Relaxed structures from a DFT study of interstitial Zn at the Sb core of the 30° Shockley partial in AlSb (F-43m)

They can include metastable forms and reference structures, such as a clean host or a free molecule. Learned potentials proposed many of the starting structures, and made any amorphous part.

The defect in the dipole's cell (Al288Sb288Zn, charge +1), relaxed in r2SCAN:
577
Lattice="23.3494 -21.4254 1.0394 22.1577 21.4254 -0.9375 0 0 17.4789" pbc="T T T"
Sb 13.612 10.249 -0.399
Al 16.154 11.131 -0.263
Al 31.298 11.157 -0.33
Sb 18.729 6.685 -0.211
Sb 26.314 6.675 -0.178
Al 21.26 7.566 -0.176
Al 28.829 7.563 -0.237
Sb 21.232 10.242 -0.192
Sb 28.794 10.237 -0.242
Al 23.758 11.129 -0.187
Sb 16.181 13.813 -0.234
Al 18.72 14.697 -0.159
Al 26.285 14.698 -0.183
Sb 23.875 3.11 -0.09
Al 18.799 4.011 -0.136
Al 26.389 4.001 -0.116
Sb 23.764 13.807 -0.15
Sb 18.788 17.375 -0.064
Sb 26.324 17.379 -0.1
Al 24.007 0.438 0.042
Al 16.483 0.456 0.048
Al 21.325 18.282 -0.038
Sb 13.988 -0.466 0.133
Zn 10.136 -0.686 0.183
Al 14.113 -3.143 0.291
Al 29.272 -3.118 0.256
Sb 31.912 -7.563 0.423
Sb 34.462 -3.913 0.417
Al 11.65 -6.754 0.484
Al 34.443 -6.617 0.525
Sb 11.63 -4.085 0.486
Sb 9.13 -7.608 0.643
Al 6.682 -3.146 0.78
Al 37.02 -3.07 0.91
Sb 6.842 -0.448 0.935
Al 4.337 0.477 1.009
Sb 44.881 -0.463 1.175
Al 42.386 0.45 1.241
Sb 4.62 3.139 1.313
Sb 37.191 -0.411 1.377
Al 7.183 4.011 1.391
Sb 7.243 6.69 1.492
Al 37.578 4.079 1.618
Sb 37.623 6.739 1.66
Al 9.794 7.546 1.701
Sb 12.431 3.074 1.843
Sb 35.072 3.255 1.813
Al 32.588 7.626 1.806
Sb 32.568 10.288 1.83
Al 12.344 11.17 1.762
Sb 14.909 6.681 1.872
Sb 30.096 6.683 1.94
Sb 17.43 10.247 1.935
Al 14.965 4.003 1.96
Al 30.162 4.006 2.007
Sb 22.527 6.674 2.017
Al 17.447 7.568 1.961
Al 25.048 7.558 2.007
Sb 25.013 10.232 1.995
Al 19.963 11.131 1.99
Al 27.531 11.116 1.952
Sb 19.98 13.81 2.028
Sb 27.519 13.787 1.99
Al 22.509 14.702 2.045
Sb 32.741 -0.456 2.12
Sb 20.077 3.116 2.069
Sb 27.656 3.109 2.072
Al 22.6 4 2.082
Sb 22.568 17.38 2.137
Al 25.094 18.289 2.112
Sb 25.307 -0.457 2.22
Al 20.225 0.446 2.231
Al 27.817 0.437 2.183
Sb 17.712 -0.446 2.269
Al 12.798 0.459 2.343
Sb 20.397 -18.296 2.397
Al 22.917 -17.387 2.358
Sb 22.992 -14.712 2.444
Al 22.994 -6.686 2.45
Sb 22.932 -4.012 2.375
Al 17.866 -3.118 2.396
Al 25.454 -3.128 2.382
Al 17.974 -13.803 2.507
Al 25.519 -13.818 2.455
Sb 17.98 -11.133 2.533
Sb 25.548 -11.142 2.484
Al 28.081 -10.26 2.532
Al 20.497 -10.246 2.485
Sb 20.474 -7.573 2.465
Sb 28.074 -7.583 2.501
Al 15.416 -6.696 2.542
Sb 15.361 -4.021 2.485
Sb 30.565 -4.014 2.481
Al 33.09 -3.08 2.534
Al 30.607 -6.691 2.583
Al 35.051 0.717 2.626
Sb 33.167 -11.182 2.69
Al 12.928 -10.26 2.658
Sb 12.904 -7.588 2.676
Sb 35.714 -7.557 2.742
Al 10.4 -3.299 2.745
Sb 10.417 -0.647 2.689
Al 7.871 -6.757 2.854
Sb 7.879 -4.094 2.936
Al 38.262 -6.703 2.979
Sb 38.322 -4.023 3.072
Al 40.882 -3.146 3.167
Sb 3.121 -0.452 3.207
Al 8.07 0.494 3.181
Al 0.612 0.458 3.283
Sb 41.143 -0.476 3.404
Al 38.646 0.397 3.515
Sb 8.474 3.121 3.591
Sb 38.802 3.097 3.753
Sb 11.07 6.619 3.922
Al 36.365 7.621 3.856
Al 11.067 3.916 3.958
Al 33.87 4.181 4.006
Sb 33.829 6.821 3.998
Al 13.607 7.553 4.033
Sb 13.611 10.249 3.973
Al 31.308 11.135 4.041
Al 28.833 7.567 4.13
Sb 28.796 10.238 4.127
Al 16.15 11.136 4.109
Sb 16.172 13.821 4.139
Sb 16.263 3.111 4.182
Sb 31.428 3.106 4.179
Al 18.795 4.005 4.237
Al 26.389 3.998 4.25
Sb 18.726 6.679 4.16
Sb 26.319 6.672 4.189
Al 21.256 7.562 4.195
Sb 21.23 10.239 4.177
Al 23.755 11.126 4.183
Sb 23.762 13.804 4.221
Al 18.712 14.7 4.215
Al 26.283 14.695 4.192
Al 31.524 0.41 4.33
Sb 23.877 3.109 4.275
Sb 18.773 17.378 4.316
Sb 26.327 17.375 4.277
Al 21.31 18.284 4.333
Sb 21.53 -0.451 4.407
Sb 29.025 -0.462 4.411
Al 24.038 0.438 4.392
Sb 24.168 -18.289 4.535
Al 26.705 -17.385 4.548
Al 21.659 -3.123 4.547
Al 16.462 0.449 4.463
Al 19.143 -17.398 4.595
Sb 26.783 -14.709 4.639
Al 21.733 -13.82 4.635
Sb 24.263 -7.578 4.642
Al 19.208 -6.688 4.648
Sb 19.147 -4.015 4.576
Sb 26.734 -4.023 4.588
Al 29.26 -3.124 4.631
Sb 13.956 -0.469 4.592
Sb 19.216 -14.719 4.675
Al 29.324 -13.826 4.709
Sb 21.754 -11.143 4.666
Sb 29.36 -11.143 4.73
Al 16.719 -10.251 4.726
Al 24.278 -10.253 4.665
Sb 16.695 -7.581 4.71
Al 26.792 -6.697 4.672
Al 14.112 -3.145 4.684
Sb 14.209 -11.146 4.812
Al 31.901 -10.255 4.85
Sb 31.916 -7.56 4.792
Sb 34.48 -3.91 4.781
Al 11.649 -6.746 4.899
Al 34.449 -6.616 4.891
Sb 11.63 -4.074 4.95
Sb 9.135 -7.624 5.019
Al 6.689 -3.155 5.161
Al 35.105 0.717 5.241
Al 37.059 -3.103 5.258
Sb 6.867 -0.471 5.347
Al 4.374 0.469 5.414
Sb 44.833 -0.458 5.548
Al 42.329 0.45 5.635
Sb 37.419 -0.477 5.722
Sb 4.621 3.139 5.69
Al 7.177 4.024 5.77
Al 37.602 4.081 5.949
Sb 7.241 6.7 5.866
Sb 37.63 6.741 6.018
Sb 35.113 3.232 6.137
Al 9.793 7.552 6.071
Al 12.342 11.174 6.132
Sb 12.397 3.04 6.22
Sb 14.897 6.661 6.243
Al 32.581 7.626 6.212
Sb 32.568 10.283 6.218
Al 14.945 3.976 6.331
Al 30.151 4.007 6.344
Sb 30.089 6.682 6.309
Al 17.437 7.557 6.33
Sb 17.424 10.237 6.302
Al 27.53 11.11 6.323
Sb 20.089 3.117 6.436
Sb 27.647 3.107 6.441
Sb 22.531 6.675 6.385
Al 25.052 7.557 6.373
Sb 25.012 10.23 6.364
Al 19.958 11.123 6.359
Sb 19.977 13.801 6.394
Sb 27.516 13.781 6.363
Al 22.503 14.696 6.413
Sb 32.957 -0.396 6.477
Al 22.609 4.002 6.451
Sb 22.558 17.373 6.501
Al 25.079 18.286 6.477
Sb 17.796 -0.459 6.608
Sb 25.277 -0.462 6.604
Al 20.286 0.449 6.583
Al 27.776 0.434 6.58
Al 22.908 -17.387 6.729
Sb 22.929 -4.015 6.745
Sb 20.384 -18.296 6.77
Sb 22.988 -14.711 6.813
Al 25.516 -13.814 6.823
Sb 20.473 -7.574 6.835
Al 22.992 -6.688 6.82
Sb 15.398 -4.046 6.843
Sb 30.589 -3.991 6.846
Al 17.895 -3.131 6.761
Al 25.45 -3.131 6.753
Al 12.667 0.417 6.8
Al 17.979 -13.802 6.871
Sb 17.981 -11.133 6.902
Sb 25.549 -11.137 6.853
Al 28.084 -10.253 6.905
Al 20.497 -10.246 6.854
Sb 28.083 -7.573 6.871
Al 15.438 -6.719 6.906
Al 33.121 -3.045 6.891
Al 12.945 -10.317 7.018
Sb 12.946 -7.664 7.021
Al 30.618 -6.674 6.95
Sb 33.166 -11.178 7.06
Sb 35.709 -7.554 7.114
Al 7.87 -6.769 7.225
Al 10.377 -3.288 7.206
Sb 7.864 -4.108 7.324
Al 38.255 -6.699 7.36
Sb 38.301 -4.016 7.468
Al 40.858 -3.134 7.546
Sb 3.079 -0.454 7.558
Al 0.593 0.466 7.631
Al 7.996 0.485 7.605
Sb 10.369 -0.669 7.827
Sb 41.047 -0.455 7.811
Al 38.541 0.476 7.966
Sb 8.458 3.116 7.966
Sb 38.779 3.15 8.136
Al 36.37 7.593 8.228
Al 11.056 3.924 8.328
Sb 11.065 6.624 8.291
Sb 13.609 10.248 8.34
Al 33.866 4.053 8.352
Sb 33.855 6.723 8.358
Al 13.604 7.554 8.4
Al 31.297 11.138 8.413
Sb 16.281 3.112 8.543
Sb 31.39 3.131 8.538
Sb 18.731 6.685 8.528
Al 28.828 7.555 8.503
Sb 21.229 10.24 8.547
Sb 28.792 10.226 8.498
Al 16.151 11.129 8.476
Sb 16.177 13.811 8.504
Al 31.604 0.469 8.62
Sb 23.879 3.108 8.648
Al 18.805 4.012 8.6
Al 26.391 3.999 8.623
Sb 26.313 6.671 8.561
Al 21.26 7.565 8.563
Al 23.754 11.124 8.553
Sb 23.753 13.8 8.591
Al 18.714 14.695 8.579
Al 26.272 14.69 8.56
Sb 26.297 17.366 8.646
Sb 29.096 -0.452 8.748
Sb 18.777 17.373 8.674
Al 21.311 18.281 8.698
Sb 21.523 -0.453 8.794
Al 24.026 0.437 8.778
Al 16.579 0.455 8.782
Sb 24.163 -18.285 8.903
Al 26.7 -17.378 8.916
Al 21.663 -3.124 8.922
Sb 14.122 -0.495 8.866
Al 19.139 -17.389 8.971
Sb 19.211 -14.712 9.048
Sb 26.78 -14.704 9.007
Al 21.73 -13.816 9.006
Sb 21.754 -11.14 9.036
Al 24.279 -10.25 9.035
Sb 24.266 -7.574 9.012
Al 19.21 -6.694 9.022
Al 26.795 -6.691 9.041
Sb 19.154 -4.021 8.953
Sb 26.742 -4.015 8.956
Al 14.149 -3.177 9.035
Al 29.271 -3.119 8.995
Al 29.322 -13.828 9.086
Sb 29.359 -11.145 9.103
Al 16.717 -10.265 9.099
Sb 16.698 -7.593 9.087
Sb 14.208 -11.171 9.194
Al 31.898 -10.254 9.221
Sb 31.911 -7.56 9.163
Al 11.69 -6.879 9.236
Sb 34.462 -3.911 9.157
Al 34.442 -6.615 9.264
Sb 11.719 -4.248 9.252
Sb 9.137 -7.632 9.386
Al 6.644 -3.15 9.523
Al 37.02 -3.068 9.648
Sb 6.688 -0.459 9.71
Al 4.237 0.491 9.791
Sb 44.851 -0.462 9.902
Al 42.363 0.454 9.973
Sb 37.193 -0.408 10.113
Sb 4.603 3.146 10.064
Al 7.177 4.006 10.15
Sb 7.238 6.687 10.243
Al 37.578 4.078 10.36
Sb 37.622 6.738 10.407
Al 9.789 7.548 10.443
Al 32.587 7.615 10.547
Al 12.342 11.171 10.501
Sb 12.445 3.071 10.563
Sb 35.072 3.254 10.554
Sb 14.913 6.682 10.607
Sb 32.571 10.273 10.572
Al 14.975 4.004 10.691
Al 30.161 4.001 10.748
Sb 30.094 6.676 10.681
Al 17.449 7.569 10.699
Al 25.051 7.559 10.746
Sb 17.428 10.247 10.674
Sb 25.014 10.233 10.733
Al 19.961 11.129 10.73
Al 27.533 11.115 10.69
Sb 27.523 13.787 10.725
Sb 10.437 -0.68 10.778
Sb 20.087 3.118 10.805
Sb 27.655 3.107 10.813
Al 22.607 4.003 10.82
Sb 22.53 6.676 10.755
Sb 19.972 13.807 10.767
Al 22.499 14.697 10.784
Al 25.063 18.283 10.848
Sb 32.74 -0.456 10.861
Al 27.817 0.435 10.926
Sb 22.544 17.374 10.877
Sb 17.781 -0.455 11
Sb 25.306 -0.457 10.967
Al 12.832 0.444 10.981
Al 20.274 0.45 10.97
Sb 20.388 -18.294 11.136
Al 22.907 -17.382 11.097
Sb 22.934 -4.013 11.119
Al 17.899 -3.128 11.133
Al 25.456 -3.128 11.124
Sb 22.986 -14.708 11.183
Al 17.973 -13.805 11.249
Al 25.514 -13.814 11.194
Sb 25.544 -11.139 11.224
Al 20.497 -10.247 11.227
Sb 20.476 -7.574 11.21
Sb 28.072 -7.58 11.243
Al 22.995 -6.687 11.191
Sb 15.404 -4.047 11.22
Sb 30.564 -4.012 11.222
Sb 17.98 -11.135 11.278
Al 28.078 -10.257 11.276
Al 15.438 -6.72 11.28
Al 30.605 -6.689 11.324
Al 33.089 -3.079 11.274
Sb 33.164 -11.18 11.43
Al 12.949 -10.325 11.402
Sb 12.95 -7.673 11.418
Al 10.413 -3.303 11.368
Al 35.052 0.716 11.366
Sb 35.713 -7.557 11.481
Al 7.877 -6.753 11.585
Al 38.26 -6.703 11.719
Sb 7.888 -4.087 11.659
Sb 38.318 -4.022 11.812
Al 8.145 0.436 11.795
Al 40.878 -3.145 11.908
Sb 3.011 -0.458 11.948
Al 0.535 0.468 12.027
Sb 41.139 -0.475 12.147
Al 38.643 0.397 12.258
Sb 8.508 3.069 12.316
Sb 38.799 3.097 12.497
Al 36.367 7.615 12.61
Al 11.087 3.913 12.682
Al 33.87 4.18 12.748
Sb 11.076 6.616 12.654
Sb 33.83 6.819 12.741
Sb 13.611 10.25 12.71
Al 13.611 7.556 12.767
Al 16.151 11.137 12.848
Al 31.308 11.135 12.776
Sb 16.275 3.118 12.913
Sb 31.428 3.106 12.92
Sb 18.731 6.683 12.898
Sb 26.319 6.673 12.929
Al 21.26 7.565 12.933
Al 28.833 7.566 12.87
Sb 21.231 10.24 12.916
Sb 28.797 10.238 12.865
Al 23.756 11.126 12.922
Sb 16.171 13.822 12.879
Al 26.28 14.694 12.922
Sb 23.876 3.11 13.017
Al 18.804 4.01 12.971
Al 26.388 3.998 12.991
Sb 23.76 13.803 12.957
Al 18.71 14.699 12.956
Sb 26.319 17.372 13.001
Al 24.038 0.439 13.142
Al 31.523 0.409 13.072
Al 16.494 0.454 13.148
Sb 18.768 17.378 13.058
Al 21.303 18.283 13.078
Sb 14.004 -0.475 13.223
Sb 29.023 -0.461 13.155
Sb 21.531 -0.45 13.166
Sb 24.151 -18.284 13.276
Al 19.138 -17.396 13.338
Al 26.689 -17.375 13.289
Sb 19.152 -4.014 13.329
Sb 26.733 -4.021 13.332
Al 21.663 -3.121 13.294
Sb 19.213 -14.718 13.419
Sb 26.775 -14.701 13.38
Al 21.73 -13.818 13.378
Sb 21.752 -11.142 13.409
Al 24.276 -10.252 13.407
Sb 24.261 -7.577 13.386
Al 19.211 -6.688 13.395
Al 26.79 -6.695 13.414
Al 14.133 -3.15 13.388
Al 29.259 -3.124 13.373
Al 29.319 -13.826 13.455
Sb 29.359 -11.143 13.472
Al 16.721 -10.252 13.473
Sb 16.699 -7.582 13.464
Sb 31.915 -7.56 13.532
Sb 34.48 -3.91 13.522
Sb 14.214 -11.153 13.58
Al 31.9 -10.255 13.591
Al 11.664 -6.781 13.585
Al 34.449 -6.616 13.631
Sb 11.662 -4.117 13.568
Sb 9.139 -7.624 13.748
Al 6.674 -3.149 13.873
Al 37.059 -3.104 14.001
Sb 6.788 -0.454 13.968
Al 35.109 0.716 13.982
Al 4.309 0.481 14.098
Sb 44.812 -0.459 14.31
Al 42.314 0.45 14.387
Sb 4.619 3.139 14.418
Sb 37.422 -0.478 14.467
Al 7.193 3.991 14.486
Sb 7.246 6.676 14.597
Al 37.602 4.082 14.697
Sb 37.631 6.742 14.772
Al 9.796 7.541 14.805
Sb 12.438 3.072 14.942
Sb 35.114 3.232 14.879
Al 12.342 11.171 14.871
Sb 14.911 6.681 14.978
Sb 30.09 6.686 15.05
Al 32.581 7.633 14.952
Sb 17.43 10.247 15.041
Sb 32.567 10.292 14.958
Sb 10.317 -0.63 15.111
Al 14.97 4.003 15.065
Al 30.151 4.01 15.085
Sb 22.531 6.676 15.125
Al 17.448 7.568 15.068
Al 25.052 7.56 15.113
Sb 25.015 10.234 15.102
Al 19.964 11.128 15.098
Al 27.534 11.118 15.06
Sb 19.982 13.806 15.134
Sb 27.522 13.791 15.094
Sb 32.958 -0.396 15.217
Sb 20.083 3.119 15.177
Sb 27.647 3.11 15.182
Al 22.605 4.002 15.192
Al 22.509 14.699 15.151
Sb 22.567 17.376 15.24
Al 25.091 18.285 15.21
Al 20.251 0.449 15.331
Al 27.774 0.436 15.324
Sb 25.274 -0.46 15.353
Sb 17.745 -0.448 15.355
Al 12.747 0.44 15.39
Sb 20.379 -18.296 15.512
Al 22.901 -17.385 15.472
Sb 22.927 -4.014 15.493
Al 17.879 -3.12 15.501
Al 25.448 -3.13 15.497
Sb 22.985 -14.71 15.556
Al 17.978 -13.8 15.616
Al 25.513 -13.812 15.566
Sb 25.548 -11.136 15.594
Al 28.083 -10.251 15.645
Al 20.497 -10.244 15.599
Sb 20.471 -7.572 15.583
Sb 28.083 -7.571 15.611
Al 15.426 -6.7 15.647
Al 22.991 -6.687 15.564
Sb 15.376 -4.025 15.585
Sb 30.59 -3.991 15.586
Al 33.121 -3.045 15.632
Sb 17.981 -11.13 15.65
Al 30.619 -6.674 15.691
Sb 33.167 -11.186 15.798
Al 12.936 -10.28 15.768
Sb 12.922 -7.615 15.77
Al 10.382 -3.248 15.753
Sb 35.709 -7.557 15.854
Al 7.875 -6.75 15.951
Sb 7.876 -4.082 16.031
Al 38.255 -6.7 16.101
Sb 38.302 -4.017 16.21
Al 8.04 0.497 16.167
Al 40.86 -3.135 16.291
Sb 3.102 -0.455 16.29
Al 0.609 0.462 16.377
Sb 41.049 -0.458 16.567
Al 38.543 0.472 16.713
Sb 8.489 3.103 16.691
Sb 38.782 3.146 16.879
Sb 11.072 6.619 17.028
Al 36.364 7.615 16.972
Al 11.083 3.918 17.057
Al 33.867 4.058 17.092
Sb 33.854 6.729 17.098
Al 13.61 7.555 17.138
Sb 16.27 3.12 17.287
Sb 31.392 3.134 17.278
Al 31.606 0.471 17.359
Sb 29.099 -0.451 17.487
Sb 21.497 -0.45 17.539
Sb 24.169 -18.287 17.639
Al 26.706 -17.381 17.649
Al 19.14 -17.391 17.715
Sb 26.783 -14.707 17.745
Al 21.732 -13.817 17.749
Sb 19.134 -4.01 17.697
Sb 26.744 -4.014 17.697
Al 21.649 -3.121 17.664
Sb 19.214 -14.714 17.789
Al 29.327 -13.833 17.814
Sb 21.756 -11.141 17.778
Sb 29.361 -11.149 17.837
Al 16.71 -10.25 17.841
Al 24.28 -10.25 17.776
Sb 16.683 -7.577 17.831
Sb 24.268 -7.575 17.753
Al 19.198 -6.685 17.764
Al 26.796 -6.69 17.78
Sb 14.196 -11.141 17.942
Al 31.9 -10.259 17.958
